DFT results

compound, theory, q_Hirshfeld(Ru) in the first reactant [e], second-reactant N-N bond length for the bond that reacts [angstrom], order of the reacting nitrogen-nitrogen bond in the second reactant from Mayer analysis, Hirshfeld partial charge on N at the reaction site of the second reactant [e]
vapor-phase conversion of Ru(CO)3 into Ru(NH2)2(CO)3 via N2H4 oxidative addition, ωB97X-D3(BJ), 0.20, 1.42, 1.08, -0.23